Simulation summary

orthorhombic RbFe2S3 (Cmcm), +0.8% uniaxial strain along [100]
functional: r2SCAN meta-GGA
net magnetic moment μ: 0.8 Bohr magnetons per atom

tetragonal BaCrSb2 (I4/mmm), -0.75% uniaxial strain along [001]
functional: DFT (PBE)
net magnetic moment μ: 0.0 Bohr magnetons per atom

orthorhombic MnNbO4 (Cmmm)
functional: DFT-LDA
remark: not the ground state
net magnetic moment μ: 0.7 Bohr magnetons per atom

hexagonal TiZn2 (P6_3/mmc), -1.5% uniaxial strain along [11-20], other dimensions held
functional: TPSS
net magnetic moment μ: 0.4 Bohr magnetons per atom

VSnSe4 (P3m1), -1% biaxial strain in the (0001) plane
functional: PBE+D3(BJ)
net magnetic moment μ: 0.2 Bohr magnetons per atom

tetragonal TiCrN2 (P4/mmm)
functional: optB86b-vdW
net magnetic moment μ: 0.6 Bohr magnetons per atom

MnFe2Co (C2/m), -1.2% uniaxial strain along [100]
functional: DFT (PBE)
net magnetic moment μ: 2.0 Bohr magnetons per atom

MgMnSe2 (Cm), +0.5% biaxial strain in the (001) plane
functional: DFT (PBE)
net magnetic moment μ: 1.2 Bohr magnetons per atom